Calculated properties

Q: What does r²SCAN+SOC give for Ag replacing Au (next to 10 Au and 2 Ni) in intermetallic NiAu7 (Fm-3m, No. 225) (1 out of 28)?
A: The substitution energy is -0.11 eV.

Task: estimate the HSE06 result for the (100) surface plane of intermetallic Pd7In (I4/mmm, No. 139) (9.8 Å thick layer).
Answer: computed band gap 0.00 eV

Q: What does HSE06 give for a neutral vacancy on the Sn sublattice in strontium tin sulfide SrSnS2 (Pmn2_1, No. 31) (cell size N_atoms = 32)?
A: The computed widest gap near the Fermi level is 0.734 eV and the computed gap between filled and empty levels is 0.734 eV.

Task: estimate the r2SCAN result for a neutral vacancy on the Al sublattice in intermetallic SrPd2Al (P6_3/mmc, No. 194) (32-atom supercell, referenced to the pure elements) (remark: doubtful).
Answer: formation energy 2.50 eV

Task: estimate the optPBE-vdW result for CaAg2 (C2/c).
Answer: density of states within about 0.4 eV of the Fermi level 0.398 states/eV per atom

Q: What does LDA give for Cl replacing S in zirconium sulfide Zr3S (Cmcm, No. 63) (1 out of 6)?
A: The density of states within about 0.4 eV of the Fermi level is 0.759 states/eV per atom.

Q: What does r2SCAN give for the potassium vanadium sulfide KV5S8 (C2/m, No. 12) (remark: doubtful: the average over energy may be far from the value at the Fermi level itself, and can even change the other way)?
A: The density of states within about 0.4 eV of the Fermi level is 0.403 states/eV per atom and the spin polarisation near the Fermi level is 94.53 %.

Q: What does mBEEF give for Fe4S4SeTe3 (Cm, No. 8)?
A: The density of states within about 0.4 eV of the Fermi level is 0.423 states/eV per atom and the energy of mixing from FeSeS and FeTeS in the P2/m structure is 21.07 meV/atom.